HSE06 hybrid DFT run on CaNaP [F-43m] finished: lattice constant a = 6.765 angstrom, calculated density = 2.018 g cm⁻³, average distance from each atom to its closest neighbor = 2.929 angstrom, minimum atomic pair distance r_min = 2.929 angstrom
HSE06 hybrid DFT run on ScRbS2O8 [P-3] finished: lattice constant a = 5.255 angstrom, c lattice constant = 8.254 angstrom
r2SCAN meta-GGA run on AlGa2La4 [R-3m] finished: lattice constant a = 5.281 angstrom, c lattice constant = 25.75 angstrom, calculated density = 5.783 g cm⁻³, average distance from each atom to its closest neighbor = 3.170 angstrom, minimum atomic pair distance r_min = 3.136 angstrom
r2SCAN+D3(BJ) run on ordered Hf0.75Ti0.25Se1.5Te0.5 [P2/m], S substituting for Te, 1 in every 4 substituted finished: lattice constant a = 6.469 angstrom, lattice constant b = 3.731 angstrom, c lattice constant = 12.63 angstrom, average bond length at the dopant site (3 nearest neighbors) = 2.517 angstrom, per-atom volume change ΔV/V_0 = -1.516 %